First-principles data

Zn2SnO4 (P4122), Na on Sn's site by DD-RSH-CAM (remark: this charge state isn't settled) -> distance from the Na atom to its nearest neighbour, O (charge -1) 2.17 Å, displacement of the Na atom from the lattice site (charge -1) 0.25 Å, distance from the Na atom to its nearest neighbour, O (charge -2) 2.21 Å, displacement of the Na atom from the lattice site (charge -2) 0.07 Å, distance from the Na atom to its nearest neighbour, O (charge -3) 2.23 Å, displacement of the Na atom from the lattice site (charge -3) 0.05 Å
ordered Mg0.5Zn0.5O (Pmc21), Na atom occupying a Zn lattice site, ordered alloy by DD-RSH-CAM -> distance from the Na atom to its nearest neighbour, O (charge +1) 2.11 Å, displacement of the Na atom from the lattice site (charge +1) 0.12 Å, distance from the Na atom to its nearest neighbour, O (charge 0) 2.14 Å, displacement of the Na atom from the lattice site (charge 0) 0.14 Å, distance from the Na atom to its nearest neighbour, O (charge -1) 2.19 Å, displacement of the Na atom from the lattice site (charge -1) 0.02 Å